Calculated properties

With r²SCAN-D4/SMD//B3LYP-D4, we obtain for the wet-etch step in which H3PO4 in water breaks the Si-N bond of the SiCN cluster model SiF3-NHSi(CH3)3 (3 additional explicit water molecules, 1 M etchant, associative mechanism) (remark: this method missed its lab check; no saddle was found, so a constrained structure stands in for it) a ΔG(TS5, Si-N breaking) at 25 °C relative to separated reactants of 22.5 kJ/mol.